Computed values

Q: What does r2SCAN meta-GGA give for Na2ZnO2 (P21/c)?
A: The C44 is 35.6 GPa, the C55 is 28.8 GPa, the C66 is 35.8 GPa, the C15 is -3.5 GPa, the C25 is -1.4 GPa and the C35 is -1.2 GPa.

Task: estimate the r2SCAN meta-GGA result for AgAu2Zn (#123).
Answer: E_f -0.16 eV atom⁻¹

Task: estimate the r2SCAN meta-GGA result for Co2AlSi (#225).
Answer: shear modulus of elasticity 123 GPa, modulus of elasticity 310 GPa, Poisson coefficient 0.27, calculated density 6.65 g/cm3, bulk modulus 222 GPa and A^U 0.22

Task: estimate the r2SCAN+rVV10 result for C22H28N2O4 (#2).
Answer: ∂Eg/∂p -78.7 meV/GPa, calculated hydrostatic deformation potential of the gap (dE_g/dlnV) 1.01 eV, calculated aV (lowest direct gap) 0.91 eV and bulk modulus 12.9 GPa

Task: estimate the r2SCAN+rVV10 shifted to the HSE06 gap result for SrAgScTe3 (#62).
Answer: calculated excess of the optical onset over the energy gap 0.39 eV, E_onset (direct absorption, α = 10/μm) 2.33 eV, linear absorption coefficient (direct transitions, 589 nm) 3.7 per μm and theoretical maximum power conversion efficiency of a 0.5 μm thick solar cell from direct absorption 23.2 %

Q: What does r2SCAN meta-GGA give for Tb2Tl (#59)?
A: The CIELAB lightness is 75, the colour parameter a* is 0.00, the colour coordinate b* is 4 and the C* is 4.

Task: estimate the r2SCAN meta-GGA result for ThRu4Sb12 (#204).
Answer: first-neighbor distance r(Ru–Sb) 2.62 Å and first-neighbor distance r(Th–Sb) 3.48 Å

Task: estimate the r2SCAN+rVV10 result for TlInBrCl (R3m).
Answer: first-neighbor distance r(In–Cl) 3.17 Å, first-neighbor distance r(Tl–Cl) 3.19 Å and first-neighbor distance r(In–Br) 3.26 Å

Q: What does r2SCAN meta-GGA give for ScPdGa2 (#63)?
A: The gallium 4p occupation number per atom is 2.4 and the occupied Ga 4p band center relative to the Fermi level is -3.15 eV.

Task: estimate the r2SCAN meta-GGA result for La2Ir3AuSb4 (#115).
Answer: lanthanum 5d occupation number per atom 2.2, occupied La 5d band center relative to the Fermi level -2.59 eV, lanthanum 4f occupation number per atom 0.2, occupied La 4f band center relative to the Fermi level -1.67 eV, iridium 5d occupation number per atom 8.2 and occupied Ir 5d band center relative to the Fermi level -2.80 eV

Task: estimate the r2SCAN meta-GGA result for Ti4Ir2Zn3 (#12).
Answer: volume-normalized absorption cross section of a small nanosphere in water (400–700 nm) 13 μm²/μm³ and volume-normalized absorption cross section of a small nanosphere in water (700–1350 nm) 4.6 μm²/μm³

Task: estimate the r2SCAN meta-GGA result for Sr2Ir4InSb3 (#115).
Answer: bulk modulus K 122 GPa

Q: What does r2SCAN meta-GGA give for MnPd8Ge2 (#8)?
A: The maximum local spin magnetic moment μ_spin within a sphere is 4.17 μB.

Q: What does r2SCAN+rVV10 shifted to the HSE06 gap give for K3NaSe4 (#71)?
A: The calculated excess of the optical onset over the energy gap is 0.93 eV, the E_onset (direct absorption, α = 10/μm) is 4.23 eV, the linear absorption coefficient (direct transitions, 589 nm) is 0.51 per μm and the theoretical maximum power conversion efficiency of a 0.5 μm thick solar cell from direct absorption is 8.0 %.

Q: What does r2SCAN+U give for CuFe5(PO4)6 (#146)?
A: The oxygen 2p occupation number per atom is 5.1 and the VBM-referenced center of mass of the occupied O 2p partial DOS is -2.96 eV.

Q: What does r2SCAN+rVV10 give for KEuCu2Te4 (#99)?
A: The spin polarization P of the electric current is -41 %.

Q: What does r2SCAN+rVV10 shifted to the HSE06 gap give for PdH2S4O14 (#14)?
A: The E_onset (direct absorption, α = 1/μm) is 4.31 eV, the calculated excess of the optical onset over the energy gap is 0.88 eV, the E_onset (direct absorption, α = 10/μm) is 4.95 eV, the linear absorption coefficient (direct transitions, 589 nm) is 0.00 per μm and the theoretical maximum power conversion efficiency of a 0.5 μm thick solar cell from direct absorption is 0.0 %.

Task: estimate the r2SCAN meta-GGA result for CaCu6Al5 (#70).
Answer: interband ε2 at 0.5 eV 82, interband ε2 at 0.75 eV 58, interband ε2 at 1 eV 51, interband ε2 at 1.25 eV 38, interband ε2 at 1.5 eV 30 and interband ε2 at 2 eV 24

Task: estimate the r2SCAN meta-GGA result for Pb2B2O5 (#1).
Answer: density of states effective mass for electrons 1.4 m0, effective conduction band density of states (300 K) 3.9e+19 cm⁻³, CB1–CB2 separation 0.95 eV, hole mass 5.0 m0, m*_DOS,h 5.1 m0 and Nv at 300 K 2.9e+20 cm⁻³

Task: estimate the HSE06 hybrid DFT result for PbFe3O(PO4)3 (#11).
Answer: calculated lowest direct bandgap 3.30 eV and calculated Eg^SOC 3.13 eV

Q: What does r2SCAN+rVV10 shifted to the HSE06 gap give for C6H8I4N4Pb (#15)?
A: The calculated excess of the optical onset over the energy gap is 0.37 eV, the E_onset (direct absorption, α = 10/μm) is 2.86 eV, the linear absorption coefficient (direct transitions, 589 nm) is 0.00 per μm and the theoretical maximum power conversion efficiency of a 0.5 μm thick solar cell from direct absorption is 8.9 %.

Q: What does r2SCAN meta-GGA give for SrTeO3 (#5)?
A: The tellurium 5s occupation number per atom is 1.3, the VBM-referenced center of mass of the occupied Te 5s partial DOS is -7.85 eV, the tellurium 5p occupation number per atom is 2.0, the VBM-referenced center of mass of the occupied Te 5p partial DOS is -3.74 eV, the oxygen 2p occupation number per atom is 5.1 and the VBM-referenced center of mass of the occupied O 2p partial DOS is -1.95 eV.

Task: estimate the r2SCAN meta-GGA result for CaYGa4 (#191).
Answer: Vzz(Ca) -0.02 ×10²¹ V/m², Vzz(Y) 2.46 ×10²¹ V/m², ηQ(Y) 0.00, Vzz(Ga) 2.54 ×10²¹ V/m², ηQ(Ga) 0.00 and magnitude of CQ(Ga) 10.5 MHz

Task: estimate the r2SCAN meta-GGA result for TiRu6Ga5 (#65).
Answer: free-carrier plasma energy without interband screening 4.73 eV, minimum unscreened ħω_p over polarizations 4.28 eV, lowest plasmon energy ħω_pl 19.51 eV, fraction of incident sunlight absorbed by an opaque specimen 44 %, luminous transmittance T_lum for a 10 nm thin film 31 % and spectral width of the hyperbolic regime 0.00 eV